Within PET-OMat-S (machine-learned potential), GaCo4Ni3 (P4/mmm, #123) is found to have a shear modulus (Hill average) of 70.72 GPa, a Young's modulus (Hill average) of 187.2 GPa, an elastic constant C11 of 298.5 GPa, an elastic constant C12 of 99.79 GPa, an elastic constant C13 of 140.0 GPa and an elastic constant C33 of 233.7 GPa.

Within PET-MAD-S 1.6 (machine-learned potential), ordered NaAlSe0.5S1.5 (C2, #5) is found to have a shear modulus (Hill average) of 13.76 GPa, a Young's modulus (Hill average) of 36.64 GPa, a Poisson's ratio (Hill average) of 0.332, a longitudinal speed of sound in a polycrystal of 4.731 km/s, a transverse speed of sound in a polycrystal of 2.376 km/s and an elastic Debye temperature of 277.2 K.

Hf6SiGe5 (C2) was studied in SevenNet-l3i5 (machine-learned potential), where its shear modulus (Hill average) equals 49.70 GPa, its Young's modulus (Hill average) equals 131.9 GPa, its Poisson's ratio (Hill average) equals 0.327, its longitudinal speed of sound in a polycrystal equals 4.186 km/s, its transverse speed of sound in a polycrystal equals 2.123 km/s and its elastic Debye temperature equals 268.6 K.

AlCoGe (Imma, #74) was studied in MACE-MPA-0 (machine-learned potential), where its shear modulus (Hill average) equals 37.40 GPa, its Young's modulus (Hill average) equals 102.1 GPa, its highest zone-centre vibration of the computed cell equals 309.3 cm⁻¹, its energy relative to the P4/nmm order equals -21.27 meV/atom, its Poisson's ratio (Hill average) equals 0.365 and its longitudinal speed of sound in a polycrystal equals 5.464 km/s.

PdY (Cmcm, #63) was studied in PET-MAD-S 1.6 (machine-learned potential), where its shear modulus (Hill average) equals 25.59 GPa, its Young's modulus (Hill average) equals 69.01 GPa, its Poisson's ratio (Hill average) equals 0.348, its longitudinal speed of sound in a polycrystal equals 3.900 km/s, its transverse speed of sound in a polycrystal equals 1.882 km/s and its elastic Debye temperature equals 223.3 K.

Within SevenNet-0 (machine-learned potential), Sn4Au2La3 (C2/m, #12) is found to have a shear modulus (Hill average) of 12.57 GPa, a Young's modulus (Hill average) of 34.94 GPa, a Poisson's ratio (Hill average) of 0.390, a longitudinal speed of sound in a polycrystal of 2.884 km/s, a transverse speed of sound in a polycrystal of 1.226 km/s and an elastic Debye temperature of 135.3 K.

Within SevenNet-l3i5 (machine-learned potential), Fe3Al2Si (P-3m1) is found to have a shear modulus (Hill average) of 111.2 GPa, a Young's modulus (Hill average) of 287.4 GPa, an elastic constant C11 of 406.2 GPa, an elastic constant C12 of 156.8 GPa, an elastic constant C13 of 132.7 GPa and an elastic constant C33 of 417.8 GPa.

Within PET-OMat-S (machine-learned potential), InMoO4 (P-3m1, #164) is found to have a shear modulus (Hill average) of 15.83 GPa, a Young's modulus (Hill average) of 40.78 GPa, an elastic constant C11 of 81.07 GPa, an elastic constant C12 of 39.45 GPa, an elastic constant C13 of 16.77 GPa and an elastic constant C33 of 29.48 GPa.

PdNiPt2O8 (P-1, #2) was studied in rVV10, where its shear modulus (Hill average) equals 49.29 GPa, its Young's modulus (Hill average) equals 123.3 GPa and its Poisson's ratio (Hill average) equals 0.251.

Within MACE-MPA-0 (machine-learned potential), GaVCu2O4 (P-6m2, #187) is found to have a shear modulus (Hill average) of 46.29 GPa, a Young's modulus (Hill average) of 124.7 GPa, an elastic constant C11 of 180.9 GPa, an elastic constant C12 of 79.34 GPa, an elastic constant C13 of 99.03 GPa and an elastic constant C33 of 390.1 GPa.

Within SevenNet-l3i5 (machine-learned potential), CrSr2O3H (Immm, #71) (remark: not the ground state) is found to have a shear modulus (Hill average) of 65.36 GPa, a Young's modulus (Hill average) of 160.4 GPa, a Poisson's ratio (Hill average) of 0.227, a longitudinal speed of sound in a polycrystal of 6.116 km/s, a transverse speed of sound in a polycrystal of 3.635 km/s and an elastic Debye temperature of 506.4 K.

Fe8PtCo2 (C2/m, #12) was studied in EAM (force field), where its shear modulus (Hill average) equals 82.16 GPa, its Young's modulus (Hill average) equals 217.1 GPa, its Poisson's ratio (Hill average) equals 0.321, its longitudinal speed of sound in a polycrystal equals 5.588 km/s, its transverse speed of sound in a polycrystal equals 2.869 km/s and its elastic Debye temperature equals 424.0 K.

FeMo3 (Pm-3n, #223) (with the lattice vectors of V3Fe) was studied in PET-OMat-S (machine-learned potential), where its shear modulus (Hill average) equals 161.8 GPa, its Young's modulus (Hill average) equals 437.6 GPa, its elastic constant C11 equals 806.6 GPa, its elastic constant C12 equals 335.4 GPa, its elastic constant C44 equals 125.3 GPa and its Poisson's ratio (Hill average) equals 0.352.

Within PET-OMAD-S (machine-learned potential), Sn4In3 (C2/m, #12) is found to have a shear modulus (Hill average) of 6.36 GPa, a Young's modulus (Hill average) of 18.18 GPa, a Poisson's ratio (Hill average) of 0.428, a longitudinal speed of sound in a polycrystal of 2.727 km/s, a transverse speed of sound in a polycrystal of 0.966 km/s and an elastic Debye temperature of 107.0 K.

Within PET-MAD-S 1.6+D3(BJ) (machine-learned potential), ordered In0.375Al0.625Sb0.875As0.125 (R3m, #160) is found to have a shear modulus (Hill average) of 24.18 GPa, a Young's modulus (Hill average) of 62.59 GPa, an elastic constant C11 of 86.49 GPa, an elastic constant C12 of 34.02 GPa, an elastic constant C13 of 29.19 GPa and an elastic constant C33 of 99.61 GPa.

B3AlN4 (Amm2, #38) was studied in PET-OMat-S (machine-learned potential), where its shear modulus (Hill average) equals 207.2 GPa, its Young's modulus (Hill average) equals 504.1 GPa, its Poisson's ratio (Hill average) equals 0.216, its Vickers hardness (empirical estimate) equals 31.30 GPa, its longitudinal speed of sound in a polycrystal equals 13.05 km/s and its transverse speed of sound in a polycrystal equals 7.857 km/s.

SnZnCu2SeTe3 (Ama2, #40) was studied in PET-OMat-S (machine-learned potential), where its shear modulus (Hill average) equals 20.66 GPa, its Young's modulus (Hill average) equals 54.13 GPa, its Poisson's ratio (Hill average) equals 0.310, its longitudinal speed of sound in a polycrystal equals 3.620 km/s, its transverse speed of sound in a polycrystal equals 1.900 km/s and its elastic Debye temperature equals 208.3 K.

Au5NiAs (P4/mmm) was studied in r²SCAN (remark: doubtful), where its shear modulus (Hill average) equals 20.02 GPa, its Young's modulus (Hill average) equals 57.07 GPa, its Poisson's ratio (Hill average) equals 0.425, its longitudinal speed of sound in a polycrystal equals 3.204 km/s, its transverse speed of sound in a polycrystal equals 1.157 km/s and its elastic Debye temperature equals 150.0 K.

Hf2Zr2Ge3 (C2/m, #12) was studied in PET-OMAD-S (machine-learned potential), where its shear modulus (Hill average) equals 42.02 GPa, its Young's modulus (Hill average) equals 109.7 GPa, its Poisson's ratio (Hill average) equals 0.306, its longitudinal speed of sound in a polycrystal equals 4.181 km/s, its transverse speed of sound in a polycrystal equals 2.212 km/s and its elastic Debye temperature equals 267.1 K.

Al4AgCaGe2 (R-3m, #166) was studied in PET-OMat-S (machine-learned potential), where its shear modulus (Hill average) equals 30.09 GPa, its Young's modulus (Hill average) equals 77.60 GPa, its elastic constant C11 equals 104.7 GPa, its elastic constant C12 equals 46.63 GPa, its elastic constant C13 equals 38.43 GPa and its elastic constant C33 equals 98.18 GPa.

Within SevenNet-0 (machine-learned potential), AlZn7Eu2 (P-4m2, #115) is found to have a shear modulus (Hill average) of 11.92 GPa, a Young's modulus (Hill average) of 33.21 GPa, an elastic constant C11 of 58.74 GPa, an elastic constant C12 of 41.34 GPa, an elastic constant C13 of 50.75 GPa and an elastic constant C33 of 78.27 GPa.

ordered AlP0.5Sb0.5 (P3m1, #156) (with the lattice vectors of Ga2PSb) was studied in GGA-PBEsol, where its shear modulus (Hill average) equals 33.78 GPa, its Young's modulus (Hill average) equals 87.32 GPa, its elastic constant C11 equals 119.8 GPa, its elastic constant C12 equals 48.49 GPa and its elastic constant C13 equals 38.17 GPa.

Within PET-OMat-S (machine-learned potential), V2WTaC4 (C2/m, #12) is found to have a shear modulus (Hill average) of 174.6 GPa, a Young's modulus (Hill average) of 436.8 GPa, a Poisson's ratio (Hill average) of 0.251, a longitudinal speed of sound in a polycrystal of 7.010 km/s, a transverse speed of sound in a polycrystal of 4.044 km/s and an elastic Debye temperature of 620.4 K.

Within PET-OMat-S (machine-learned potential), AgCuZnSnSe4 (C2) (C2 order) is found to have a shear modulus (Hill average) of 18.62 GPa, a Young's modulus (Hill average) of 49.73 GPa, a highest zone-centre vibration of the computed cell of 218.3 cm⁻¹, an energy relative to the I-4 order of -2.618 meV/atom, a Poisson's ratio (Hill average) of 0.336 and a longitudinal speed of sound in a polycrystal of 3.710 km/s.